Computed values

## CsCl-type NdZn (110) deposited on tetragonal ZnF2 (100)
r2SCAN+rVV10 with HSE06 band edges results
remark: this method failed a lab check: a barrier's change between two metals on one substrate; 4f levels left out
electron barrier: 0.43 eV
hole barrier: 5.73 eV

## crystalline VZrC2 gate electrode on a-Al2O3, with 7 interfacial O atoms per nm²
r²SCAN results
remark: a learned potential made the glass; this method failed its lab check
effective work function: 4.421 eV

## hexagonal MoSe2 (0001) on a cubic Ge (100) substrate
r2SCAN+rVV10 with HSE06 band edges results
valence offset (film less substrate): -0.95 eV
conduction offset (film less substrate): -0.22 eV

## Sb in place of Si at the interface of C49-TiSi2(021) on Si(110), 0.6×10¹⁴ per cm²
r²SCAN results
remark: an idealized interface; this method failed its lab check
shift of the electron barrier (doped less clean): -0.06 eV

## film of orthorhombic Ca2SnO4 (010) on tetragonal Bi2O2Se (112)
r2SCAN+rVV10 results
work of separation: 1.73 J/m²
shortest distance across: 2.24 Å
interface dipole: -1.98 eV

## film of cubic ScPdSb (100) on cubic MgSe2 (100)
r2SCAN+rVV10 results
work of separation: 1.35 J/m²
shortest distance across: 2.70 Å
interface dipole: -0.16 eV

## film of D88 Ti5Si3 (10-10) on monoclinic ZnWO4 (110)
r2SCAN+rVV10 results
shortest distance across: 1.95 Å
interface dipole: -1.27 eV

## film of trigonal SnS2 (0001) on cubic ZnS (111)A
r2SCAN+rVV10 results
work of separation: 0.43 J/m²
shortest distance across: 2.62 Å
interface dipole: -0.04 eV

## orthorhombic RuAs2 (010) on a tetragonal SrAu2O4 (100) substrate
r2SCAN+rVV10 with HSE06 band edges results
valence offset (film less substrate): 1.20 eV
conduction offset (film less substrate): -0.93 eV

## film of cubic LaZn (110) on tetragonal Si3Ge (112) [diamond structure (110)]
r2SCAN+rVV10 results
shortest distance across: 2.58 Å
interface dipole: -1.55 eV

## Pm-3m CoAl(110) on Pmc21 InGaN2(100) [wurtzite (11-20)]
r2SCAN+rVV10 with HSE06 band edges results
remark: this method failed a lab check: a barrier's change between two metals on one substrate
electron barrier: -0.31 eV
hole barrier: 1.90 eV

## film of cubic ScSe (100) on cubic MgAl2O4 (110)
r2SCAN+rVV10 results
remark: this method failed a lab check: work of separation
work of separation: 1.31 J/m²

## film of monoclinic ScAl3N4 (010) on hexagonal WC (11-20)
r2SCAN+rVV10 results
remark: this method missed its lab check
static permittivity of the film's bulk crystal along the normal: 9.08
electronic permittivity of the film's bulk crystal along the normal: 4.82

## film of hexagonal NbN (10-10) on cubic FeSi (100)
r2SCAN+rVV10 results
remark: this method failed a lab check: work of separation
work of separation: 2.59 J/m²

## junction between InxGa1−xAs (x = 0.3125) and InxAl1−xAs (x = 0.875), pseudomorphic on InP(001)
HSE06 + spin-orbit coupling results
electron barrier from the first layer into the second: -0.019 eV
hole barrier from the first layer into the second: 0.030 eV
calculated first layer's gap: 0.589 eV
calculated second layer's gap: 0.600 eV

## Pd(001) on ZnGa2O4(001) (spinel structure)
r2SCAN+rVV10 results
remark: this method failed a lab check: a work of adhesion's change between two substrates
work of separation: 1.46 J/m²
work of adhesion (at most twice the metal's surface energy): 1.46 J/m²
contact angle: 108 degrees